- polar orthorhombic (Pca21) HfO2 with K on 6.25% of the cation sites and compensating vacancies on 4.69% of the O sites, unstressed, one Hf30K2O61 special quasi-random structure, single-domain, long axis labelled 1, positive 3 along the polarization relative to the fluorite parent phase: r2SCAN+rVV10 (remark: not checked against measurements; the polar phase is strongly distorted) piezoelectric coefficient e33 -1.04 C/m2, piezoelectric coefficient e31 -0.79 C/m2, piezoelectric coefficient e32 -1.17 C/m2, piezoelectric coefficient e15 -0.03 C/m2, piezoelectric coefficient e24 0.47 C/m2
- polar orthorhombic HfO2 (space group Pca2_1) with 6.25% of the cations replaced by Sr and 6.25% by W, unstressed, one Hf28Sr2W2O64 special quasi-random structure, single-domain, long axis labelled 1, positive 3 along the polarization relative to the fluorite parent phase: r2SCAN+rVV10 (remark: not checked against measurements) piezoelectric coefficient e33 -1.61 C/m2, piezoelectric coefficient e31 -2.11 C/m2, piezoelectric coefficient e32 -1.55 C/m2, piezoelectric coefficient e15 -0.26 C/m2, piezoelectric coefficient e24 0.67 C/m2
- polar orthorhombic HfO2 (space group Pca2_1) with 6.25% of the cations replaced by Sc and 6.25% by V, unstressed, one Hf28Sc2V2O64 special quasi-random structure, single-domain, long axis labelled 1, positive 3 along the polarization relative to the fluorite parent phase: HSE (remark: not checked against measurements) piezoelectric coefficient e33 -1.78 C/m2, piezoelectric coefficient e31 -2.75 C/m2, piezoelectric coefficient e32 -1.86 C/m2, piezoelectric coefficient e15 -0.65 C/m2, piezoelectric coefficient e24 0.36 C/m2
- polar orthorhombic HfO2 (space group Pca2_1) with 12.5% of the cations replaced by La and 6.25% by Mo, unstressed, one Hf26La4Mo2O64 special quasi-random structure, single-domain, long axis labelled 1, positive 3 along the polarization relative to the fluorite parent phase: r2SCAN+rVV10 (remark: not checked against measurements) piezoelectric coefficient e33 -1.78 C/m2, piezoelectric coefficient e31 -2.30 C/m2, piezoelectric coefficient e32 -1.40 C/m2, piezoelectric coefficient e15 -0.25 C/m2, piezoelectric coefficient e24 0.63 C/m2
- polar orthorhombic (Pca21) Hf0.5Zr0.5O2 with Li on 6.25% of the cation sites and compensating vacancies on 4.69% of the O sites, unstressed, one Hf15Zr15Li2O61 special quasi-random structure, single-domain, long axis labelled 1, positive 3 along the polarization relative to the fluorite parent phase: GGA-PBEsol (remark: not checked against measurements; the polar phase is strongly distorted; functionals disagree widely) piezoelectric coefficient e33 -0.02 C/m2
- wurtzite ZnO with scandium substituted on 12.5% of cation sites and a compensating cation-vacancy concentration of 6.25% of cation sites, fully relaxed, single Zn39Sc6O48 SQS, single domain: GGA-PBEsol (remark: not checked against measurements) piezoelectric coefficient e33 1.52 C/m2, piezoelectric coefficient e31 -0.43 C/m2, piezoelectric coefficient e15 -0.34 C/m2, e31,f piezoelectric coefficient of a substrate-clamped film -1.34 C/m2
- polar orthorhombic (Pca2_1) Hf0.5Zr0.5O2, Gd on 6.25% of cation sites, Si on 3.12% of cation sites, compensating O vacancies on 1.56% of O sites, unstressed, one Zr15Hf14Gd2SiO63 special quasi-random structure, single-domain, long axis labelled 1, positive 3 along the polarization relative to the fluorite parent phase: HSE (remark: not checked against measurements) piezoelectric coefficient e33 -0.73 C/m2, piezoelectric coefficient e31 -1.09 C/m2, piezoelectric coefficient e32 -0.99 C/m2, piezoelectric coefficient e15 -0.07 C/m2, piezoelectric coefficient e24 0.62 C/m2
- polar orthorhombic (Pca21) HfO2 with S on 6.25% of the anion sites, stress-free, Hf32O60S4 cell, single domain, axis 1 the long one and 3 along the polarization as counted from fluorite: GGA-PBEsol (remark: not checked against measurements) piezoelectric coefficient e33 -1.68 C/m2, piezoelectric coefficient e31 -1.11 C/m2, piezoelectric coefficient e32 -1.68 C/m2, piezoelectric coefficient e15 -0.26 C/m2, piezoelectric coefficient e24 0.54 C/m2